DFT results

With rev-vdW-DF2, we obtain for the band of the O-H stretch of OH bonded to Si (2 modes per cell) at the reacting site before the step O-H* + Si(nPr)(OMe)3 → O-Si(OMe)3* + C3H8 on amorphous SiO2 with 4.1 OH/nm² (in-plane cell area of 1.5 nm²) (remark: one small patch, and a learned potential made the glass) a mean length of the stretching bonds of 0.970 Å. Calculations on the band of the N-H stretch of weakly hydrogen-bonded NH bonded to Hf and two Si (one mode per cell) at the reacting site after the step N-H* + Hf(NMe2)4 → N-Hf(NMe2)3* + HNMe2 on amorphous Si3N4 surface carrying 4.3 × 10¹⁴ NH2/cm² and 4.3 × 10¹⁴ NH/cm² (in-plane cell area of 1.2 nm²) with r²SCAN+rVV10 (remark: one small patch, and a learned potential made the glass; the product may have lower forms) yield a mean length of the stretching bonds of 1.027 Å, a Cartesian force constant between the bond's two atoms (along the bond) of 35.9 eV/Å² and a hydrogen-bond length from H to N of 2.23 Å.